First-principles data

tetragonal Co3Al2Si in No. 123 was studied in r2SCAN, where its a-axis lattice constant equals 2.795 Å, its unit cell dimension c equals 8.476 Å, its crystal density equals 6.493 g/cc and its average distance from each atom to its closest neighbor equals 2.399 Å. Within PBEsol+DMFT, Al3CoNi2 in P4/mmm is found to have a largest screened d-shell local moment in the paramagnetic phase of 0.162 μ_B, a largest instantaneous d-shell magnetic moment of 1.325 μ_B and a mass enhancement m*/m of 1.238. hexagonal LiBaAs in No. 194 was studied in WC, where its theoretical minimum direct energy gap equals 0.785 eV. Within PBEsol+D3(BJ), triclinic AsP7 in No. 1 (remark: doubtful: it includes the strain energy of another functional's geometry) is found to have a heat of formation of 0.1 eV/atom. Within PBEsol, monoclinic Cu2MnSnSSe3 in No. 8 is found to have a volume of 22 Å^3/atom. Within PET-MAD-S 1.6 (machine-learned potential), tetragonal Ti5Mo3 in No. 123 is found to have a G_Hill of 21.35 GPa, a Hill-averaged Young's modulus of 60.88 GPa, an elastic stiffness coefficient c11 of 191.3 GPa, an elastic stiffness coefficient c12 of 137.9 GPa, an elastic stiffness coefficient c13 of 105.4 GPa and an elastic stiffness coefficient c33 of 162.1 GPa. rhombohedral ScIn2AlN4 in No. 166 (under biaxial strain of +2.4% in the (0001) plane) was studied in HSE06, where its theoretical minimum direct energy gap equals 2.823 eV. trigonal InB3P3As in No. 156 was studied in r2SCAN, where its heat of formation equals -0.1 eV/atom.